cubic Li₂O in Pn3̄m, no. 224, (2 2 1) surface plane by r2SCAN (remark: may be polar) → specific surface energy 0.81 J/m^2
LiGaSn2N4 in I-42m, (114) surface by r2SCAN (remark: may be polar) → specific surface energy 2.00 J/m^2
tetragonal ZrNb₉ in P4/m, no. 83, (1 2 0) surface plane by r2SCAN → specific surface energy 2.26 J/m^2
CsKNaAlH2F4 in I-4m2, (001) surface by r2SCAN+rVV10 → specific surface energy 0.49 J/m^2
monoclinic SrPt₄P₆ in C2/c, no. 15, (0 1 0) surface plane by r2SCAN → specific surface energy 1.56 J/m^2
tetragonal Mn₅Fe₄Sb₂Se₅ in I4/mmm, no. 139, (0 0 1) surface plane by r2SCAN → specific surface energy 0.28 J/m^2
tetragonal Cd₄N₂Se in I4̄, no. 82, (1 0 1) surface plane by r2SCAN → specific surface energy 0.42 J/m^2
TiOsIr2 in P4/mmm, (110) surface by r2SCAN → specific surface energy 2.92 J/m^2
hexagonal RaTiS₃ in P6₃/mmc, no. 194, (213̄0) surface plane by r2SCAN+rVV10 → specific surface energy 0.60 J/m^2
orthorhombic RuAlB in Cmcm, no. 63, (1 3 1) surface plane by r2SCAN → specific surface energy 0.97 J/m^2
CsLiZn2Te3 in P42/mmc, (101) surface by r2SCAN+rVV10 → specific surface energy 0.31 J/m^2
zinc blende GaAs, (3 1 1) surface plane by r2SCAN → specific surface energy 0.90 J/m^2 [lab value: GaAs (F-43m): surface energy 0.73 J/m² (single crystal, (110) face, indentation bend fracture)]
BaAg7Al in Imm2, (011) surface by r2SCAN → specific surface energy 0.77 J/m^2
rhombohedral Hg₃Ta₄O₁₂ in R3m, no. 160, (112̄3) surface plane by r2SCAN → specific surface energy 0.70 J/m^2
GeSiC2 in P-4m2, (001) surface by r2SCAN (remark: may be polar) → specific surface energy 2.49 J/m^2
orthorhombic Zn₂AsI in Pna2₁, no. 33, (0 1 2) surface plane by r2SCAN+rVV10 → specific surface energy 0.53 J/m^2